First-principles data

1. Ta2NbC3 (space group P-3m1): SevenNet-0 (machine-learned potential) mean atomic volume 11 Å³ per atom
2. Sr5SbP2O12 (space group P2/m): PBE electronic DOS in a window of about ±0.4 eV centered on the Fermi energy 0.106 states/eV per atom
3. MnP-type WP(100) surface (space group Pnma), t_film = 11.4 Å: PET-MAD-S 1.6 (machine-learned potential) surface energy 2.5 J/m2
4. RbKNb2O6 (space group P4/mmm): r²SCAN+rVV10 mean atomic volume 13 Å³ per atom